DFT results

According to PBEsol, N diffusion along the coincidence interface of Mo(001) with TiN(001) (commensurate 8:9 interface supercell, rotated 45°, TiN strained -0.7%/-0.7%) (remark: the same calculation in r2SCAN missed its lab check; an idealized interface) has a segregation energy from the energetically most favorable site in bulk molybdenum (negative if exothermic) of -1.86 eV.
At the HSE06 level, Ti on Si's site next to interstitial O in 4H-SiC (space group P63mc) (in its lowest form at each charge) (remark: not checked against measurements) shows a formation energy change ΔE$_{form}$ at the VBM for defect charge +1 and a -1.5% hydrostatic change in cell volume of 311 meV, a formation energy change ΔE$_{form}$ at the VBM for defect charge +1 and a +1.5% hydrostatic change in cell volume of -302 meV, a formation enthalpy change of the defect in charge state +1 with +2% equibiaxial strain in the (001) plane, Fermi energy at the valence-band edge of -953 meV, a change in defect formation energy at -1% strain under uniaxial stress along [100] for charge state +1, most favorable orientation, Fermi level at the VBM of 168 meV and a change in defect formation energy at +1% strain under uniaxial stress along [100] for charge state +1, most favorable orientation, Fermi level at the VBM of -227 meV.
At the HSE06 level, near-interface N_O in an a-SiO$_2$/a-InGaZnO$_4$ stack (d = 2.5 Å from interface 1 into a-InGaZnO$_4$, first shell 1 Ga / 1 In / 1 Zn) (remark: one site in one model; the glass itself may hold the carrier; includes a wider rearrangement of the stack; not converged with the cell's size; an unsure charge correction; its depth differs with its charge; this method missed its lab check) shows a thermodynamic charge-state transition energy (+5/+2) measured from the valence band top of amorphous InGaZnO$_4$ of 1.72 eV, a separation between the amorphous InGaZnO$_4$ conduction-band edge and the +5/+2 trap level, E$_C$ − E$_t$ of 0.91 eV, a thermodynamic charge-state transition energy (+5/+2) measured from the valence band top of amorphous SiO$_2$ of 2.09 eV and a separation between the amorphous SiO$_2$ conduction-band edge and the +5/+2 trap level, E$_C$ − E$_t$ of 5.38 eV.
At the r2SCAN level, polar orthorhombic (Pca21) ZrO2 with Y on 6.25% of the cation sites and W on 3.12% of the cation sites (stress-free, one quasi-random Zr29Y2WO64 cell) shows a mean static relative permittivity at constant strain of 26.9, a clamped static relative permittivity along a (long axis) of 22.3, a static relative permittivity ε$_r$ along the b axis at constant strain of 29.4 and a low-frequency dielectric constant along [001], the polar axis, at constant strain of 28.9.